{"compound": "ZrGeO4 (zirconium orthogermanate)", "space_group": "Cmmm", "method": "GW (G0W0@PBEsol)", "calculated E_g^dir [eV]": 2.928}
{"compound": "rock-salt indium mononitride", "space_group": "Fm-3m", "method": "LAK", "calculated E_g^dir [eV]": 1.284, "experiment": "InN (P63mc): band gap = 0.7 eV (approximate)"}